| compound | system | theory | remark | dissociation energy at 0 K [eV] |
|---|---|---|---|---|
| gas-phase reaction MoOCl(OH)⁻ → MoCl(OH) + O⁻ | - | ωB97M-V//ωB97X-D3(BJ) | not checked against measurements | 6.81 |
| the gas-phase dissociation GeCl2(PH3)⁺ → GeCl(PH3) + Cl⁺ | - | ωB97M-V//ωB97X-D3(BJ) | not checked against measurements | 8.27 |
| GaI⁻ → I⁻ + Ga (gas phase) | - | ωB97M-V//ωB97X-D3(BJ) | not checked against measurements | 0.90 |
| reaction RuH(PF₃)₄⁺(g) → Ru(PF₃)₄⁺(g) + H(g) | - | ωB97M-V//ωB97X-D3(BJ) | not checked against measurements | 2.95 |
| the gas-phase dissociation HfPh(OMe)3⁺ (rearranged) → Hf(OMe)3 + Ph⁺ | - | ωB97M-V//ωB97X-D3(BJ) | not checked against measurements | 4.12 |
| gas-phase reaction GeFI⁻ → GeI⁻ + F | - | ωB97M-V//ωB97X-D3(BJ) | not checked against measurements | 5.21 |
| the gas-phase dissociation SnH2Cl⁻ → SnH2 + Cl⁻ | - | ωB97M-V//ωB97X-D3(BJ) | not checked against measurements | 1.81 |
| the gas-phase dissociation PtCl(CO)⁺ → Pt(CO) + Cl⁺ | - | ωB97M-V//ωB97X-D3(BJ) | not checked against measurements; unsure, as CCSD(T) disagrees | 6.40 |
| gas-phase dissociation WOCl4(NHMe2)⁻ → WCl4(NHMe2)⁻ + O | - | ωB97M-V//ωB97X-D3(BJ) | not checked against measurements | 6.86 |
| the gas-phase dissociation GeCl2(NH2)2⁺ → GeCl(NH2)2⁺ + Cl | - | ωB97M-V//ωB97X-D3(BJ) | not checked against measurements | 1.42 |
| the gas-phase dissociation InCl2(NMe3)⁻ → InCl(NMe3)⁻ + Cl | - | ωB97M-V//ωB97X-D3(BJ) | not checked against measurements | 4.94 |
| gas-phase dissociation 1,3-C4F6⁺ → C2F3⁺ + C2F3 | parent molecule: hexafluoro-1,3-butadiene | ωB97M-V//ωB97X-D3(BJ) | not checked against measurements; a ground state's spin is unsure | 6.44 |
| gas-phase dissociation IrMeF3⁺ → IrF3⁺ + CH3 | - | ωB97M-V//ωB97X-D3(BJ) | not checked against measurements; includes a large, rough spin-orbit shift; a ground state's spin is unsure | 3.30 |
| the gas-phase dissociation B2Cl4⁻ → BCl2BCl⁻ + Cl | parent molecule: diboron tetrachloride | ωB97M-V//ωB97X-D3(BJ) | not checked against measurements; a ground state's spin is unsure | 5.07 |
| gas-phase dissociation SiEtCl2⁺ → SiEtCl⁺ + Cl | - | ωB97M-V//ωB97X-D3(BJ) | not checked against measurements | 4.63 |
| gas-phase dissociation Hmmp⁺ → CH3OCH2C(CH3)OH + CH3⁺ | parent molecule: 1-methoxy-2-methyl-2-propanol | ωB97M-V//ωB97X-D3(BJ) | not checked against measurements | 4.63 |